Calculated properties

formula & space group & system & method & remark & result \\
\hline
the aqueous equilibrium [NiF(H2O)5]⁺ ⇌ [NiF(OH)(H2O)4] + H⁺ & - & - & r2SCAN-D4/SMD//B3LYP-D4 with 12 explicit outer waters & the same calculation in ωB97M-V/SMD missed its lab check; the method's mean absolute error on like measurements is 2.6 log units & −log₁₀ K$_{a}$ (T = 25 °C) 8.9 \\
clean W(110) single-crystal surface & - & ordered monolayer of the amine C10H6F17N (R-NH2 → RNH2*, R = 1H,1H,2H,2H-perfluorodecyl) & BEEF-vdW on rev-vdW-DF2 geometries & this kind of calculation missed its lab check & surface density that minimises the energy per adsorbed molecule (2.36, 2.83 and 3.54 compared) 2.83 molecules/nm² \\
a shorted capacitor of wurtzite AlN (0001) between WSi2(110) electrodes & - & 8 cation planes thick, tetragonal WSi2 strained to fit the film, abrupt single-domain model, planes counted from the interface that the polarization points away from & r2SCAN+rVV10 & not checked against measurements; an electrode reconstructed & mean Bader charge per cation in cation plane 1 2.39 e; mean Bader charge per cation in cation plane 2 2.40 e; mean Bader charge per cation in cation plane 3 2.40 e; mean Bader charge per cation in cation plane 4 2.40 e; mean Bader charge per cation in cation plane 5 2.40 e; mean Bader charge per cation in cation plane 6 2.40 e \\
monoclinic hafnium oxide & - & F$_\text{O}$–Al$_\text{Hf}$, charge +1, spin 1/2, on the O site with 3 Hf at a mean 2.08 Å, about C1 symmetry, nucleus: F with 2 Hf at 2.21 Å and 1 Al at 2.35 Å, part of the defect, 2.63 Å from the atom with the most spin & HSE & a lower, rearranged state exists & atomic spin population (Voronoi partitioning) 0.003 electrons; integrated p spin density inside the atomic PAW sphere 0.003 electrons \\
scission by HF(aq) with H$_{3}$PO$_{4}$(aq) of the Si–N bond in the Si(OH)$_{3}$-N(SiH$_{3}$)$_{2}$ cluster model of SiN_x & - & associative reaction path, 1 M etchant as a preformed complex, 3 added explicit waters & PBE0-D3(BJ)/SMD//B3LYP-D4 & this method missed its lab check; ωB97M-V's Si-N barriers are far below those from measured etch rates & activation free energy at 25 °C (largest rise from the reactants or any earlier minimum) 57.2 kJ mol⁻¹; log10(k$_{Eyring}$/s⁻¹) per bond at 25 °C with 1 mol/L pre-associated etchant 2.8 \\
rhombohedral ZnInGaO$_{4}$ (indium gallium zinc oxide) & R3m & Pt$_\text{i}$ & G₀W₀@r2SCAN + r2SCAN relaxation energies & a lower state may be missing; spin-orbit coupling matters here, and is left out; less sure for a partly filled d or f shell; an unsure finite-size correction; the host's gap may be too narrow; not converged with the cell's size; not checked against measurements & (+4/+2) level relative to the valence band maximum 1.12 eV \\
vitreous Si$_{4}$O$_{5}$N$_{2}$ & - & one Xe atom, at the migration bottleneck of one glass model, inside a ring with 9 Si, 2 N and 7 O members, centred 1.84 Å from the nearest atom before gas insertion, tightest contact 2.61 Å from guest Xe to host O & r2SCAN+rVV10 & a learned potential made the glass & hopping distance for the barrier crossing 6.4 Å; maximum displacement of any glass atom between the initial and final states of the hop 0.5 Å; E$_{m}$ of that single hop from its higher-energy site (coarser settings) 1.46 eV; ΔE‡ for that one hop from the deeper to the shallower site (coarser settings) 3.33 eV \\
baddeleyite (zirconia) & - & v$_\text{Zr}$–Nb$_\text{Zr}$, lowest-energy state along the hop path & HSE & a rival form or path lies close; not checked against measurements & lowest principal value of the elastic dipole tensor for q = -3, E$_{F}$ = E$_{VBM}$ (positive = expansive) -5.8 eV; median eigenvalue of P$_{ij}$ for q = -3 and E$_{F}$ = E$_{v}$ (positive = lattice expansion) 1.3 eV; largest elastic dipole eigenvalue at charge -3, Fermi energy at the valence-band maximum (positive if the lattice expands) 12.3 eV \\